r2SCAN+rVV10 predicts that Cu2ZnSnTe3S (Cm) (remark: only rough, in a semimetal) has a median-to-maximum ratio of the plasma frequencies along the three principal axes of 0.73.
r2SCAN with independent particles and HSE06's gap, at long wavelengths gives cubic Sc2O3 (Ia-3) a static birefringence Δn (IPA) of 0.000 and an independent-particle refractive index in the long-wavelength limit of 1.98. In the lab, it shows a refractive index of 1.994 (at 589 nm).
HSEsol predicts that MgZn4Te5 (P3m1) has an optical permittivity ε_opt of 6.84, a frequency of the lowest Γ-point optical mode of 16 cm-1 and a highest Γ-point phonon frequency including LO–TO splitting of 303 cm-1.
r2SCAN meta-GGA predicts that the (311) surface of C15 MgZn2 (Fd-3m) has a work function of 4.08 eV.